PBE predicts that corundum-type indium oxide (space group R-3c, no. 167) has a ΔE relative to Pnma of -196.8 meV/atom. PET-OMat-S (machine-learned potential) predicts that NiGe (nickel germanide) (space group P63/mmc, no. 194) has a ΔE relative to Pnma of 22.96 meV/atom. MACE-MPA-0 (machine-learned potential) predicts that NaCl-type tin selenide (remark: doubtful: it includes the strain energy of another functional's geometry) has a ΔE relative to Pnma of 4.48 meV/atom. r²SCAN+D3(BJ) predicts that HAlO2 (space group Pmmn) (remark: doubtful: it includes the strain energy of another functional's geometry) has a ΔE relative to Pnma of 54.10 meV/atom. PBEsol gives NiSi (space group F-43m) (remark: doubtful: it includes the strain energy of another functional's geometry) a ΔE relative to Pnma of 842.8 meV/atom. r²SCAN gives anatase TiO2 (space group I41/amd) (remark: doubtful: it includes the strain energy of another functional's geometry) a ΔE relative to Pnma of -74.11 meV/atom. rigid-ion Morse (force field) gives SrZrO3 (strontium zirconate) (space group Cmcm, no. 63) a ΔE relative to Pnma of 2.60 meV/atom. WC predicts that IrSi (space group P63mc) (remark: doubtful: it includes the strain energy of another functional's geometry) has a ΔE relative to Pnma of 661.9 meV/atom. vdW-DF predicts that CaF2 (calcium fluoride) (space group Pmc21, no. 26) has a ΔE relative to Pnma of 172.6 meV/atom. r²SCAN gives HgO (space group Imm2) (remark: doubtful: it includes the strain energy of another functional's geometry) a ΔE relative to Pnma of 170.4 meV/atom. r²SCAN+D3(BJ) predicts that NaSbO3 (space group Cmcm) (remark: doubtful: it includes the strain energy of another functional's geometry) has a ΔE relative to Pnma of 11.13 meV/atom. MACE-MPA-0 (machine-learned potential) predicts that VO2 (space group I4/m) (remark: doubtful: it relaxed to a cell whose proportions differ from the given one's by over 8%) has a ΔE relative to Pnma of -5.29 meV/atom. r²SCAN+D3(BJ) gives SbSI (antimony sulfoiodide) (space group P21/m, no. 11) (remark: doubtful: it includes the strain energy of another functional's geometry) a ΔE relative to Pnma of 30.91 meV/atom. LDA predicts that CsPbBr3 (cesium lead bromide) (space group I4/mcm, no. 140) (remark: doubtful: it includes the strain energy of another functional's geometry) has a ΔE relative to Pnma of 21.11 meV/atom. PW91 predicts that CaH2 (calcium hydride) (space group P42/mnm, no. 136) (remark: doubtful: it includes the strain energy of another functional's geometry) has a ΔE relative to Pnma of 115.0 meV/atom. PET-MAD-S 1.6 (machine-learned potential) gives PtSi (space group P63mc) (remark: doubtful: it relaxed to a cell whose proportions differ from the given one's by over 8%) a ΔE relative to Pnma of 310.7 meV/atom.